First-principles data

## free-standing (-101) slab of monoclinic (P21/c) HfO₂ with 8 cation layers, each face losing 2 O per 35 Å² and gaining 2 F for every O lost
r²SCAN+rVV10 results
remark: not checked against measurements
cation layer 1–2 spacing change vs. bulk (layer 1 at surface, avg. of both sides): 0.3 %
cation layer 2–3 spacing change vs. bulk (layer 1 at surface, avg. of both sides): 0.9 %
cation layer 3–4 spacing change vs. bulk (layer 1 at surface, avg. of both sides): 0.1 %
cation layer 4–5 spacing change vs. bulk (layer 1 at surface, avg. of both sides): 0.5 %

## free-standing (101) slab of tetragonal (P42/nmc) ZrO₂ with 5 cation layers, orientation given for a 3.6 × 3.6 × 5.2 Å bulk cell, each surface carrying 4 adsorbed H₂O per 45 Å²
r²SCAN+rVV10 results
remark: not checked against measurements
cation layer 1–2 spacing change vs. bulk (layer 1 at surface, avg. of both sides): 1.1 %
cation layer 2–3 spacing change vs. bulk (layer 1 at surface, avg. of both sides): 0.4 %